Calculated properties

At the r2SCAN level, Ga$_3$AlPAs$_3$ (space group Amm2) (remark: without LO-TO splitting) shows a top zone-centre optical mode of 381 cm^-1.
At the PBEsol level, rubidium lithium fluoride (RbLiF$_2$) (space group Cmcm) (remark: without LO-TO splitting) shows a top zone-centre optical mode of 501 cm^-1.
At the r2SCAN level, WZn intermetallic (space group P2$_1$/m) shows a V/N of 14.8 A^3/atom.
At the LDA level, In$_2$Ga$_2$NSb$_3$ (space group P3m1) (+2.4% [11$\bar{2}$0]/[0001] shear strain) shows a computed E$_{gap}$ of 0.00 eV.
At the HSE06 level, KLiSnS2 (space group C2/m) shows an a-axis length of 15.85 Å, a unit-cell edge length b of 3.990 Å, a lattice parameter c of 8.817 Å, a mass density of 2.772 g/cm3, a mean nearest-neighbour (NN) spacing of 2.566 Å and a β (conventional cell) of 100.3 °.
At the PBEsol level, InAl5P6 (space group C222) shows a frequency of the lowest Γ-point optical mode (negative values denote imaginary frequencies) of 86.46 cm^-1, a mean high-frequency relative permittivity of 8.715, an isotropic average of the lattice thermal conductivity tensor at room temperature of 26.20 W/mK, an isotopically pure lattice thermal conductivity κ$_{pure}$ at room temperature, averaged over x, y and z of 26.25 W/mK and a direction-averaged n(0) of 2.952.
According to HSE06, Sn2Te (space group P63/mmc) (on the lattice of Pt2Te) has a computed E$_{gap}$ of 0.00 eV.
According to LDA, Zr$_2$CB (space group P4mm) has a computed E$_{gap}$ of 0.00 eV.